With N12, we obtain for ZrCaSiGeO7 (space group P1) (remark: doubtful: it includes the strain energy of another functional's geometry) an alloy formation enthalpy from the C2 parent compounds CaZrSi2O7 and CaZrGe2O7 of 1.617 meV per atom.